Computed values

[HSE12s] MoTi2Ba3O9 (P-3m1), neutral O vacancy (next to 1 Mo and 1 Ti), 30-atom host supercell: electronic density of states near the Fermi level (within about 0.4 eV) = 0.241 states/eV per atom
[DFT (PBEsol)] Ni9TiSc2 (P4/mmm), neutral Ni antisite on the Ti site, 48-atom host supercell: electronic density of states near the Fermi level (within about 0.4 eV) = 0.972 states/eV per atom, spin polarization near the Fermi level = -20.51 %, total spin magnetic moment of the cell = 5.495 Bohr magnetons, maximum local spin moment = 0.763 Bohr magnetons
[DFT (r2SCAN)] Au3Sb2 (Ibam), As atom occupying a Sb lattice site, substituted fraction x = 1/12: electronic density of states near the Fermi level (within about 0.4 eV) = 0.406 states/eV per atom
[hybrid DFT (HSE06)] PtNi12Sb3 (P4/mmm): electronic density of states near the Fermi level (within about 0.4 eV) = 0.557 states/eV per atom
[vdW-DF3-opt1] ZrHfCGe (P-6m2): electronic density of states near the Fermi level (within about 0.4 eV) = 0.372 states/eV per atom
[r²SCAN+SOC] Ru2TaTi3 (P4/mmm), neutral Ru antisite on the Ti site (8-fold site), 24-atom host supercell: electronic density of states near the Fermi level (within about 0.4 eV) = 0.809 states/eV per atom
[DFT (LDA)] A15 Nb3Si (Pm-3n), Ga substituting for Si, 1 in 8: electronic density of states near the Fermi level (within about 0.4 eV) = 1.100 states/eV per atom
[SOGGA] Mg3Hf2TaN6 (C2/m), neutral Mg vacancy (site 1 of 2), 36-atom cell: electronic density of states near the Fermi level (within about 0.4 eV) = 0.100 states/eV per atom
[hybrid DFT (HSE06)] LaBaAs (Fmmm): electronic density of states near the Fermi level (within about 0.4 eV) = 0.717 states/eV per atom
[DFT (PBEsol)] AgNiCo8 (P3m1): electronic density of states near the Fermi level (within about 0.4 eV) = 0.915 states/eV per atom, spin polarization near the Fermi level = -54.13 %, maximum local spin moment = 1.698 Bohr magnetons
[DFT (r2SCAN)] AuPd3Ca2Si4 (P-4m2), neutral Pd antisite on the Ca site, 30-atom host supercell: electronic density of states near the Fermi level (within about 0.4 eV) = 0.419 states/eV per atom
[DFT (r2SCAN)] ZrS (P4/nmm), Li substituting for Zr, 12.5% Li: electronic density of states near the Fermi level (within about 0.4 eV) = 0.469 states/eV per atom
[r²SCAN+rVV10] GaMnTiC (P-6m2), neutral Ti vacancy, 32-atom host supercell: electronic density of states near the Fermi level (within about 0.4 eV) = 0.492 states/eV per atom, spin polarization near the Fermi level = 9.27 %, total spin magnetic moment of the cell = 16.86 Bohr magnetons, maximum local spin moment = 2.529 Bohr magnetons
[DFT (r2SCAN)] CuAg (R-3m): electronic density of states near the Fermi level (within about 0.4 eV) = 0.288 states/eV per atom
[DFT (r2SCAN)] NbRuCo4 (F-43m), Zr substituting for Nb, 1 in 4: electronic density of states near the Fermi level (within about 0.4 eV) = 0.891 states/eV per atom, spin polarization near the Fermi level = -48.52 %, total spin magnetic moment of the cell = 30.59 Bohr magnetons, maximum local spin moment = 1.905 Bohr magnetons
[rVV10] MoWTaSe6 (Cm), neutral Se vacancy (site 1 of 6), 27-atom host supercell: electronic density of states near the Fermi level (within about 0.4 eV) = 0.447 states/eV per atom